DFT results

r2SCAN ΔSCF predicts that the Sc_Hf–V_O center in m-hafnia (charge -1, on the O site with 4 Hf at 2.14 to 2.25 Å, atom: Sc with 6 O at 2.06 to 2.31 Å, part of the defect) (remark: such values missed their lab check, which had only other elements) has a Sc 2p binding energy minus that of scandium substituting for hafnium in charge state -1 of -0.79 eV, a Sc 2p initial-state CLS vs. Sc_Hf (q = -1) of -0.21 eV and a final-state contribution to the Sc 2p core-level shift relative to Sc on the Hf site in charge state -1 of -0.58 eV.
r2SCAN ΔSCF predicts that Hf on Al's site next to Sc on Al's site in wurtzite AlN (space group P63mc) (charge +1, atom: Sc with 5 N at 2.02 to 2.81 Å, part of the defect) (remark: such values missed their lab check, which had only other elements) has a Sc 2p binding energy minus that of scandium substituting for aluminum in charge state 0 of 0.51 eV, a Sc 2p initial-state CLS vs. Sc_Al (q = 0) of 0.53 eV and a final-state contribution to the Sc 2p core-level shift relative to Sc on the Al site in charge state 0 of -0.02 eV.
PBEsol ΔSCF on r2SCAN geometries predicts that the B_C–Sc_Si center in 4H-silicon carbide (4H polytype, charge 0, on the C site with 4 Si at 1.88 to 1.90 Å and the Si site with 4 C at 1.88 to 1.89 Å, atom: Sc with 3 C at 2.12 to 2.17 Å and 1 B at 2.22 Å, part of the defect) (remark: such values missed their lab check, which had only other elements) has a Sc 2p binding energy minus that of scandium substituting for silicon in charge state -1 of 1.06 eV.
r2SCAN ΔSCF predicts that the Zr_Sc–V_O center in cubic scandia (charge -1, on the Sc site with 6 O at 2.08 to 2.16 Å, atom: Sc with 5 O at 2.05 to 2.27 Å, 2.1 Å from the defect) (remark: such values missed their lab check, which had only other elements) has a Sc 2p XPS chemical shift vs. the equivalent site in the defect-free crystal of -2.28 eV, a Sc 2p core-level binding energy shift relative to the average over Sc sites in the perfect crystal of -2.31 eV, a Sc 2p initial-state CLS vs. the equivalent site in defect-free bulk of -0.91 eV and a ΔEB(Sc 2p) due to final-state effects (vs. the same site in the pristine host) of -1.37 eV.
HSE06 ΔSCF on r2SCAN geometries gives Sc on Ga's site next to Sn on Ga's site in wurtzite GaN (space group P63mc) (charge +1, atom: Sc with 4 N at 2.04 to 2.10 Å, part of the defect) (remark: such values missed their lab check, which had only other elements) a Sc 2p binding energy minus that of scandium substituting for gallium in charge state 0 of 0.46 eV.